Computed values

crystal; space group; case; method; work function φ [eV]; experiment
B2 NbRu; Pm-3m; (110) surface; DFT (r2SCAN); 4.27; -
Mg3Au; P63/mmc; (20-23) facet; DFT (r2SCAN); 3.58; -
Ba2Pd2Pb; C2/c; (11-1) facet; DFT (r2SCAN); 2.60; -
LaRu3B2; P6/mmm; (10-10) facet; DFT-PBE; 2.64; -
CaRh2P2; I4/mmm; (103) surface; DFT (r2SCAN); 3.66; -
ε-Ag3Sn; -; (100) facet; DFT (r2SCAN); 4.26; -
ZrIr4Pt2Al3; P4/mmm; (113) facet; DFT (r2SCAN); 4.63; -
Sc2Hf9N12; R-3m; (0001) surface; DFT (r2SCAN); 6.41; -
fluorite-type nickel disilicide; -; (331) facet, spin polarisation off; DFT-PBE; 4.70; NiSi2 (Fm-3m): work function 5.03 eV
YPd; Pm-3m; (111) surface; DFT-PBE; 3.15; -
TiIrGe; Pnma; (112) facet; DFT (r2SCAN); 4.65; -
La2MgPd2; P4/mbm; (201) facet; DFT (r2SCAN); 2.95; -